First-principles data

Calculations on a sheet of In2SeS [R3m] (2 layers) with r2SCAN+D3(BJ) yield an electron affinity χ of 4.37 eV.

Calculations on a (010)-oriented GaAlAs2 surface [Pmc21] (t_film = 6.9 Å) with PET-OMAD-S (machine-learned potential) yield a specific surface energy of 0.68 J m⁻².

Calculations on a (11-20)-oriented GaAl2P3 surface [P3m1] (t_film = 5.8 Å) with AM05 yield an E_vac − E_VBM of 5.34 eV.

Calculations on a (100)-oriented Ti2CSi surface [Imm2] (t_film = 7.3 Å) with PBEsol yield an average DOS within approximately ±0.2 eV of the Fermi level of 0.965 states/eV per atom.

With PBEsol, we obtain for a sheet of Sn2Pt2S3Se5 (remark: doubtful: it includes the strain energy of another functional's geometry) a ΔEf of -0.40 eV/atom.

With PBE, we obtain for a (010)-oriented WMo3 surface [Cmmm] (t_film = 8.9 Å) a specific surface energy of 2.94 J m⁻².

Calculations on a sheet of PtCdSb3 [I4mm] (3 layers) with LDA yield an average DOS within approximately ±0.2 eV of the Fermi level of 0.517 states/eV per atom.

With PBE, we obtain for the (100) surface of Cs2PdI2F4 [C2/m] (13.3 Å film) an E_vac − E_VBM of 6.13 eV.

Calculations on a (110)-oriented D03 Fe3Ga surface (t_film = 8.0 Å) with PBEsol yield an average distance from each atom to its closest neighbor of 2.415 Å, a height difference between the highest and lowest nuclei in the film of 6.599 Å and a closest atom–atom distance of 2.372 Å.

Experimentally, the (110) surface of GaP (F-43m) has a surface energy of 1.9 J/m² (zinc-blende, (110) face). With MS2, we obtain for the (110) surface of zinc-blende GaP [F-43m] (13.5 Å film) (remark: doubtful: it includes the strain energy of another functional's geometry) a specific surface energy of 0.89 J m⁻².

Calculations on a (110)-oriented Heusler VCo2Sn surface (t_film = 4.2 Å) with PBEsol yield a work function of 4.69 eV.

Calculations on an ultrathin sheet of W2S3Se [Pmc21] (N = 2 layers) with PBE+D3(BJ) (remark: doubtful) yield an E_vac − E_VBM of 5.53 eV.